Simulation summary

[RPBE] diffusion of O_i along the (111) twin interface in NiSi (MnP type) (remark: not checked against measurements; some host atoms leave their sites in the lowest form): ΔE_seg (reference: same defect in bulk NiSi, negative = segregation favored) = -1.76 eV